cubic Cu3 O12 Ru4 (100) (space group Im-3) / RPBE / adsorption energy of OH by RPBE 0.38 eV / adsorption energy of OOH by RPBE 3.42 eV / adsorption energy of OH less that of OOH by RPBE -3.039 eV
monoclinic Ba2 Fe1 O5 Y1 (space group P2_1/c), neutral iron vacancy (VFe) / r²SCAN+U / change of the net moment by a vacancy 4 μB